DFT results

formula; space group; system; theory; remark; result
Ca2I6Mn; R-3, #148; -; HSE; -; calculated energy gap 4.12 eV
LaRu2GeN; Cmcm; -; GGA-PBEsol; -; elastic Debye temperature θ_D 374.1 K
Nb2Pt3; Immm, #71; (001) surface plane, 7.1 Å film; rev-vdW-DF2; -; average DOS within approximately ±0.2 eV of the Fermi level 1.600 states/eV per atom
BiF6Na; R-3, #148; V_Na (q = 0), 32-atom cell; r²SCAN; -; "net spin magnetization integrated over the cell 1 μB; largest local magnetic moment (spin contribution) 0.116 μB"
Hf3Ge; P1; Al substituting for Ge, 1 in 8; HSE; doubtful: it includes the strain energy of another functional's geometry; substitutional energy 1.45 eV
AsCo5Cr; P4/mmm, #123; V_As (q = 0), 28-atom cell, from the pure elements; GGA-PBEsol; doubtful; energy of formation 3.70 eV
PbSn2SSe2; I4/mmm; (110) surface, 11.8 Å film; DFT-LDA; doubtful: it includes the strain energy of another functional's geometry; γ_surf 0.37 J/m2
Fe2O7P2; P2_1/c, #14; -; r2SCAN+rVV10; -; magnetic moment 0.73 Bohr magnetons per atom
In7GaSe6S2; P1; neutral Ga-on-In antisite (site 6 of 7), 32-atom cell, from the pure elements; r2SCAN+rVV10; doubtful: it includes the strain energy of another functional's geometry; energy of formation 0.12 eV
In4N3As; P3m1; (11-20) surface, 5.5 Å film; HSE; -; VBM depth below vacuum 5.31 eV
Co2FePt; I-4m2, #119; (100) surface plane, 7.2 Å film; HSE; -; magnetic moment 1.90 Bohr magnetons per atom
ZrTi2Ir2RhIn3; Amm2; -; HSE; -; calculated energy gap 0.00 eV
AsInO4; I4_1/amd, #141; -; HSE; -; "cell length a 6.849 Å; lattice constant c 6.206 Å; theoretical density 5.788 g/cm³; average distance from each atom to its closest neighbor 1.777 Å; minimum distance between any two atoms 1.691 Å"
AgGe3La2Zn4; C222, #21; In_Ge (4-fold site), 1 in 9; GGA-PBEsol; -; substitutional energy 0.12 eV
Br6Cs2I3Rb; C2/m, #12; -; vdW-DF-cx; doubtful: it includes the strain energy of another functional's geometry; formation energy referenced to the R-3m phases of CsIBr2 and RbIBr2 0.217 meV per atom
La2Zr2O5Te2; I4/mmm; (101) surface, 12.2 Å film; HISS; -; VBM depth below vacuum 3.66 eV
As4BiSb3Se4; Cm, #8; -; HSE06+D3(BJ); doubtful: it includes the strain energy of another functional's geometry; formation energy referenced to the C2/m phases of BiAsSe and SbAsSe 3.319 meV per atom
CdI2; P-3m1, #164; Se_I (site 2 of 5), 1 in 30; PET-OMat-S+D3(BJ) (machine-learned potential); -; substitutional energy 1.79 eV
CdGa4O7; C2/c; Hg substituting for Ga (site 2 of 2), 1 in 8; r2SCAN+rVV10; -; substitutional energy 6.31 eV
NiAs-type AlP; -; Si_P, 4.17% Si; optB86b-vdW; -; average DOS within approximately ±0.4 eV of the Fermi level 0.211 states/eV per atom
ordered Ga0.2Al0.8N; I-4, #82; -; PET-OMat-S+D3(BJ) (machine-learned potential); -; "G_H 121.9 GPa; VRH Young's modulus 302.6 GPa; C11 327.1 GPa; C12 110.2 GPa; C13 147.1 GPa; C33 291.5 GPa"
Al3CoCu2Sc2Zr; Amm2, #38; (010) surface plane, 17.0 Å film; GGA-PBEsol; -; average DOS within approximately ±0.2 eV of the Fermi level 0.907 states/eV per atom
Co2Ge2TiZr; Pmn2_1, #31; -; r²SCAN; -; V/N 14.5 Å3/atom
N2ScY; C2, #5; V_Sc (q = 0) (site 3 of 3), 36-atom cell; DFT-LDA; doubtful: the moment doesn't fit the electron count, so bands are partly filled on this k-mesh; "net spin magnetization integrated over the cell 1.607 μB; largest local magnetic moment (spin contribution) 0.295 μB"